First-principles data

At the r2SCAN with HSE06 band edges level, C at the O position in α-silver aluminate shows a transition level above valence band (+1/0) of 0.92 eV, a transition level below conduction band (+1/0) of 1.88 eV, a transition level above valence band (0/-1) of 2.32 eV and a transition level below conduction band (0/-1) of 0.48 eV.
According to r2SCAN with HSE06 band edges, a vacant Ag site in tetragonal Ag$_3$BiO$_3$ (space group I4$_1$) (8b position, fractional coordinates 0.03, 0.59, 0.12) (remark: further charges may be stable) has a transition level above valence band (0/-1) of 0.25 eV and a transition level below conduction band (0/-1) of 2.37 eV.
At the HSE06 hybrid DFT level, a native Y interstitial in orthorhombic Y$_3$O$_4$Br (space group Cmcm) shows a transition level above valence band (+3/+2) of 4.37 eV, a transition level below conduction band (+3/+2) of 1.41 eV, a transition level above valence band (+2/+1) of 4.63 eV, a transition level below conduction band (+2/+1) of 1.15 eV, a transition level above valence band (+1/0) of 5.57 eV and a transition level below conduction band (+1/0) of 0.20 eV.
At the HSE06 hybrid DFT level, Sn at the In position in orthorhombic Ba$_2$In$_2$O$_5$ (barium indate) (space group Ima2) (position 4a, x/a = 0, y/b = 0, z/c = 0.5) (remark: further charges may be stable) shows a transition level above valence band (+1/0) of 2.17 eV and a transition level below conduction band (+1/0) of 0.02 eV.
According to r2SCAN+rVV10 with HSE06 band edges, H vacancy in C6H11N3 (space group C2/c) (site 8f at 0.25 0.42 0.23) has a transition level above valence band (+1/0) of 2.08 eV, a transition level below conduction band (+1/0) of 3.29 eV, a transition level above valence band (0/-1) of 4.23 eV and a transition level below conduction band (0/-1) of 1.14 eV.
At the r2SCAN with HSE06 band edges level, Cl at the O position in tetragonal beta-bismuth oxide (Wyck. 8e, frac. coords [0.18, 0.21, 0.55]) shows a transition level above valence band (+1/0) of 2.67 eV and a transition level below conduction band (+1/0) of 0.00 eV.
According to r2SCAN+rVV10 with HSE06 band edges, a vacant Cd site in tetragonal Cd$_4$TeSe$_2$S (space group I$\bar{4}$2m) has a transition level above valence band (+2/0) of 0.33 eV, a transition level below conduction band (+2/0) of 1.23 eV, a transition level above valence band (-1/-2) of 0.92 eV and a transition level below conduction band (-1/-2) of 0.64 eV.
At the r2SCAN with HSE06 band edges level, the Ta interstitial in cubic gallium arsenide shows a transition level above valence band (+2/+1) of 0.80 eV, a transition level below conduction band (+2/+1) of 0.55 eV, a transition level above valence band (+1/0) of 1.18 eV and a transition level below conduction band (+1/0) of 0.18 eV.
According to HSE06 hybrid DFT, Cl on O's site in GeO (space group Pca21) (remark: further charges may be stable) has a transition level above valence band (+1/-1) of 1.73 eV and a transition level below conduction band (+1/-1) of 0.98 eV.
According to r2SCAN with HSE06 band edges, the H interstitial in monoclinic LaV$_3$O$_9$ (space group P2$_1$/m) has a transition level above valence band (+1/0) of 2.44 eV and a transition level below conduction band (+1/0) of 1.76 eV.
According to r2SCAN with HSE06 band edges, F at the O position in orthorhombic La$_2$(SeO$_3$)$_3$ (lanthanum selenite) (space group Pnma) (Wyckoff position 4c at (0.16, 0.25, 0.07)) has a transition level above valence band (+1/0) of 2.04 eV, a transition level below conduction band (+1/0) of 3.02 eV, a transition level above valence band (0/-1) of 2.50 eV and a transition level below conduction band (0/-1) of 2.55 eV.
According to DD-RSH-CAM, Mg on Al's site in Al2BiSb (space group I-42d) has a transition level above valence band (0/-1) of 0.03 eV and a transition level below conduction band (0/-1) of 1.32 eV.
According to r2SCAN with HSE06 band edges, Sb at the Ge position in hexagonal Dy$_3$CuGeSe$_7$ (space group P6$_3$) (remark: 4f levels left out) has a transition level above valence band (+1/0) of 1.14 eV, a transition level below conduction band (+1/0) of 0.89 eV, a transition level above valence band (0/-1) of 1.34 eV and a transition level below conduction band (0/-1) of 0.69 eV.
At the HSE06 hybrid DFT level, the H interstitial in tetragonal LaBiCu$_2$O$_2$S$_2$ (space group P4mm) shows a transition level above valence band (+1/0) of 1.42 eV and a transition level below conduction band (+1/0) of 0.00 eV.
At the DD-RSH-CAM level, antisite Hg on the Cd sublattice in tetragonal MgHgCd$_2$Se$_4$ (space group I$\bar{4}$2m) shows a transition level above valence band (+2/0) of 0.09 eV and a transition level below conduction band (+2/0) of 2.01 eV.
At the r2SCAN+rVV10 with HSE06 band edges level, As at the Te position in monoclinic gallium telluride (Wyckoff site 4i, x = 0.34, y = 0, z = 0.32) shows a transition level above valence band (0/-1) of 0.05 eV and a transition level below conduction band (0/-1) of 1.63 eV.